Simulation summary

TiTaGe2Si2 [C2] | PET-OMAD-S (machine-learned potential) | volume per atom 14.8 Å3/atom
Si₆Ge₅Sn [P3m1], point defect Va_Ge⁰ (site 1 of 5), periodic cell with 36 atoms | DFT (PBEsol) (remark: doubtful: the moment doesn't fit the electron count, so bands are partly filled on this k-mesh) | net spin magnetic moment per cell 0.665 μB | maximum atom-resolved spin moment 0.130 μB